Simulation summary

* low-density non-crystalline InGaZnO₄ (mass density 4.75 g/cm³), O atom (bonded to 1 In, 2 Ga and 1 Zn; to 1 In, 1 Ga and 1 Zn without the defect; 3.24 Å from the defect) at an O vacancy holding two H (charge 0; as two H on metals; the missing O was bonded to 2 In and 1 Ga; nearest metals Ga at 1.9 Å, In at 2.3 Å, In at 2.3 Å, In at 3.5 Å and Zn at 4.0 Å): r2SCAN meta-GGA (remark: not checked against measurements; a learned potential made the glass; with the core hole its sign may differ) initial-state ΔBE(O 1s) vs. the O mean in the defect-free film -0.16 eV, initial-state chemical shift of the O 1s XPS binding energy from the same atom's defect-free value -0.07 eV